DFT results

Calculations on a pair made of a substitutional oxygen impurity at the nitrogen site and a substitutional titanium impurity at the aluminum site in wurtzite AlN (charge +1, spin 1/2, about Cs symmetry, nucleus: N with 3 Al at 1.88 to 1.89 Å and 1 Ti at 2.07 Å, 2.07 Å from the atom with the most spin) with r²SCAN on HSE06 geometries (remark: in a test radical the isotropic part was over 25% off the all-electron value) yield an isotropic ¹⁴N hyperfine coupling a of -1.30 MHz and an axial ¹⁴N hyperfine coupling b (A∥ = a + 2b) of 1.57 MHz. Calculations on a pair made of a substitutional calcium impurity at the gallium site and a substitutional cadmium impurity at the gallium site in wurtzite GaN (charge -1, spin 1/2, about Cs symmetry, nucleus: N with 2 Ga at 1.90 Å, 1 Cd at 2.18 Å and 1 Ca at 2.24 Å, with the most spin) with r²SCAN on HSE06 geometries (remark: in a test radical the isotropic part was over 25% off the all-electron value) yield an isotropic ¹⁴N hyperfine coupling a of 43.4 MHz and an axial ¹⁴N hyperfine coupling b (A∥ = a + 2b) of 31.5 MHz.